DFT results

compound	case	functional	remark	result
amorphous InGaZnO₄	O atom (bonded to 2 In and 1 Ga; 3.67 Å from the defect) at an O vacancy (charge 0; the missing O was bonded to 2 In and 1 Zn; nearest metals In at 1.7 Å, In at 2.0 Å, Zn at 2.6 Å, Ga at 3.4 Å and Ga at 3.7 Å)	r2SCAN meta-GGA	such values missed their lab check; a learned potential made the glass	¹⁷O quadrupolar coupling constant C_Q 5.92 MHz; asymmetry parameter η of the electric field gradient tensor 0.39
amorphous In₂O₃	O atom (neighbours In at 2.09 Å (which has 5 O), In at 2.12 Å (6 O), In at 2.17 Å (6 O), In at 2.30 Å (5 O); 2.61 Å from the defect) at interstitial H (charge -1; as H on metal; nearest metals In at 1.9 Å, In at 2.0 Å, In at 2.9 Å, In at 3.1 Å and In at 3.1 Å)	r2SCAN meta-GGA	such values missed their lab check; a learned potential made the glass; usually not the lowest form at this charge	¹⁷O quadrupolar coupling constant C_Q -3.49 MHz; asymmetry parameter η of the electric field gradient tensor 0.73
amorphous In-Ga-Zn oxide (In:Ga:Zn = 4:2:3)	O atom (bonded to 1 In, 1 Ga and 2 Zn; 3.29 Å from the defect) at an O vacancy (charge 0; the missing O was bonded to 3 In and 1 Zn; nearest metals Zn at 1.8 Å, In at 2.1 Å, In at 2.6 Å, In at 2.7 Å and Ga at 3.1 Å)	r2SCAN meta-GGA	such values missed their lab check; a learned potential made the glass	¹⁷O quadrupolar coupling constant C_Q -3.99 MHz; asymmetry parameter η of the electric field gradient tensor 0.79
amorphous 2:1:1 indium-gallium-zinc oxide	O atom (bonded to 1 In, 1 Ga and 1 Zn; 2.79 Å from the defect) at an O vacancy holding one H (charge -1; as H on metal; the missing O was bonded to 2 In and 1 Ga; nearest metals Ga at 1.5 Å, In at 1.7 Å, In at 2.3 Å, Ga at 3.8 Å and In at 3.9 Å)	LAK on r²SCAN geometries	such values missed their lab check; a learned potential made the glass; metals trap two of the electrons, and in HSE06 such forms are almost never as stable as charge +1	¹⁷O quadrupolar coupling constant C_Q 4.45 MHz